Simulation summary

Crystal; Space group; System; Functional; E_surf [J/m^2]
Pt4Ni(1 0 1) surface; I4/m, no. 87; terminated by half a plane of Ni, with Pt beneath; DFT-r2SCAN; 1.94
Bi2ZnBa2(1 1 0) surface; Ibam, no. 72; Ba-terminated, with Bi beneath; r2SCAN+rVV10; 0.53